Compound & Symmetry & Case & Method & Remark & ΔE relative to the WZ phase [meV per atom] \\
\hline
layered hexagonal AlN & P63/mmc & started as P63/mmc & PBE+D3(BJ) & doubtful: it includes the strain energy of another functional's geometry & 100.4 \\